LAK with a full core hole on r2SCAN geometries predicts that an O atom (neighbours Ga at 1.89 Å (which has 4 O), Ga at 1.89 Å (4 O), Ga at 1.98 Å (5 O)) in a-In–Ga–Zn–O with cation ratio In:Ga:Zn = 1:2:1 (defect-free, melt-quenched sample 3, broadened by 1 eV, energy scale aligned to the experimental peak of ZnO) (remark: such values missed their lab check; a learned potential made the glass) has an O K-edge absorption onset at a cross section of 0.25 Mb of 532.79 eV, a centre of gravity of the oxygen K-edge X-ray absorption spectrum over 528–548 eV of 539.08 eV, a photon energy of the 1st of 3 absorption maxima at the oxygen K edge of 534.9 eV, an O K-edge NEXAFS peak energy (2nd peak out of 3) of 540.4 eV and a photon energy at the 3rd of 3 O K-edge absorption maxima of 544.6 eV.
RPBE//r2SCAN+rVV10 gives the reaction CaCl* + F* + HCl(g) → CaCl2* + HF(g) at a top Ca atom (originally bonded to 7 F) on CaF2 (111) surface (1.52 nm² slab cell) (remark: not checked against measurements) a reaction energy ΔE for taking up the ligand of 0.10 eV.